DFT results

PET-OMAD-S (machine-learned potential) predicts that an Y atom occupying an Ir lattice site in D019 MoIr3 (1/18 substitution) has a substitutional energy of 1.81 eV. v2-sregTM gives an Au atom occupying a Cu lattice site in infinite-layer SrCuO2 (1/8 substitution) a mean density of states in a window of roughly ±0.4 eV centred on EF of 0.178 states/eV per atom. GGA-PBEsol gives a (110)-oriented TaRh4Al5 surface in P4/mmm, no. 123 (4.2-Å-thick slab) an E_vac − EF of 4.64 eV. GGA-PBEsol gives Si substituting for Ge (5-fold site) in La3Pd4Ge4 in C2/m (1 in 12) a mean density of states in a window of roughly ±0.4 eV centred on EF of 0.659 states/eV per atom. HSE predicts that neutral As on the Rh site in ZrRhAs in F-43m, no. 216 (24-atom supercell, elemental reference states) (remark: doubtful: it includes the strain energy of another functional's geometry) has a ΔEf of 5.20 eV. r²SCAN predicts that a (101)-oriented Ti4SiBi2 surface in I4/mcm, no. 140 (8.9-Å-thick slab) has a mean density of states in a window of roughly ±0.2 eV centred on EF of 1.073 states/eV per atom. GGA-PBEsol predicts that a neutral H interstitial defect in Rb2KNbO4 in I-42m, no. 121 (32-atom supercell, elemental reference states) has a ΔEf of 1.19 eV. r²SCAN predicts that a (110)-oriented Sc2CrF8 surface in C2/m, no. 12 (10.2-Å-thick slab) has a maximum local spin moment of 3.266 μB. DFT-LDA predicts that V2WMo2 in R-3m, no. 166 (remark: doubtful: it includes the strain energy of another functional's geometry) has a heat of formation of -0.10 eV atom⁻¹. r²SCAN predicts that a Cd atom occupying a Cu lattice site in SrCuBi in P6_3/mmc, no. 194 (1/8 substitution) has a lattice constant a of 4.686 angstrom, a c-axis length of 8.949 angstrom, an average distance from the dopant site to its 3 nearest neighbors of 2.853 angstrom and a change in cell volume per atom of 2.324 %. DFT-LDA predicts that a Mg atom occupying a Zn lattice site (9-fold site) in Y3Zn4Al7 in C2/m, no. 12 (1/12 substitution) (remark: doubtful: it includes the strain energy of another functional's geometry) has a substitutional energy of 0.98 eV. PBEsol+U gives a (110)-oriented NiTaO4 surface in I4_1md, no. 109 (11.6-Å-thick slab) a valence band maximum below the vacuum level of 7.68 eV. r2SCAN+D3(BJ)-ATM predicts that a Sb atom occupying a Te lattice site (site 1 of 3) in a sheet of ordered PtS0.5Se0.75Te0.75 (1/6 substitution) has a substitutional energy of 0.07 eV. r2SCAN+rVV10 gives Mn2Fe4Ga2C in P4/mmm, no. 123 a heat of formation of -0.13 eV atom⁻¹. GAM gives a slab cut parallel to the (001) plane of Ir2O2F3 (thickness t ≈ 11 Å (ordered-cell indices), Br substitution at the outermost F sites) a magnetization M of 0.06 μ_B/atom. HISS predicts that the (11-20) surface of PdAu3In3Sn3 in P3m1 (4.4 Å film) (remark: doubtful: it includes the strain energy of another functional's geometry) has a surface energy of 0.77 J m⁻². HISS gives a neutral O vacancy (1-fold site) in TlAlMo2O8 in P-3m1, no. 164 (36 atoms/cell) (remark: doubtful) a calculated largest energy gap near the Fermi level of 3.190 eV. GGA-PBEsol predicts that a neutral Se vacancy (next to 3 Cr) in Cr3GaHfSe8 in R3m, no. 160 (26 atoms/cell) (remark: doubtful: the moment doesn't fit the electron count, so bands are partly filled on this k-mesh) has a mean density of states in a window of roughly ±0.4 eV centred on EF of 0.221 states/eV per atom, a spin polarization near the Fermi level of 27.15 %, a total magnetization of the cell of 19.35 μB and a maximum local spin moment of 3.142 μB. vdW-DF2 predicts that a (110)-oriented AuCuF6 surface in P2_1/c, no. 14 (8.6-Å-thick slab) has an E_vac − EF of 8.29 eV. HSE predicts that AgAl5 in P-3m1 (remark: doubtful: it includes the strain energy of another functional's geometry) has a heat of formation of 0.00 eV atom⁻¹. HSE predicts that the (10-11) surface of AgCu2Sn4 in R-3m (3.7 Å film) has an E_vac − EF of 4.27 eV. PBEsol+D3 predicts that Se substituting for P (next to 2 Al and 2 Ga) in GaAl3P2Sb2 in Cm (1 in 12) (remark: doubtful: it includes the strain energy of another functional's geometry) has a substitutional energy of 0.14 eV. WC gives a Pb atom occupying an Al lattice site in YAP (YAlO3) (1/8 substitution) a total magnetization of the cell of 1 μB and a maximum local spin moment of 0.158 μB. r²SCAN predicts that neutral Mn on the S site in Zr6MnS2 in P31m, no. 157 (27 atoms/cell) has a mean density of states in a window of roughly ±0.4 eV centred on EF of 0.776 states/eV per atom, a spin polarization near the Fermi level of -5.55 % and a maximum local spin moment of 3.435 μB.